DFT results

When the (11-20) surface of LaRuSbO6 (P312) (5.3 Å film) is calculated with N12 (remark: doubtful: it includes the strain energy of another functional's geometry), the surface energy is 0.90 J/m2. We ran TM on Zr substituting for Nb in cubic perovskite BaNbO3 (Pm-3m) (25% Zr) and found that its density of states within about 0.4 eV of the Fermi level is 0.256 states/eV per atom. We ran DFT (r2SCAN) on Sc5SiS4(110) surface (I4/m, #87) (11.6 Å thin film) and found that its mean distance to the nearest neighbour is 2.544 Å, its distance between the film's outermost nuclei is 10.84 Å and its shortest distance between two atoms is 2.423 Å. We ran vdW-DF2 on N substituting for O (2-fold site) in α-NaVO3 (C2/c) (1 in 24) (remark: doubtful: it includes the strain energy of another functional's geometry) and found that its substitution energy is 4.58 eV.